Simulation summary

crystal; theory; d_min(adatom–Rh) at the lowest-energy adsorption site [angstrom]; vertical distance above the outermost atom of the clean surface, at the minimum-energy site [angstrom]; Bader charge at the lowest-energy site [e]; magnitude of the adatom's Hirshfeld magnetic moment (spin only) at the lowest-energy site [μB]; hcp-hollow energy minus fcc-hollow energy [eV]
Ge_1 on Rh(111); PBEsol; 2.41; 1.83; 0.42; 0.00; -0.050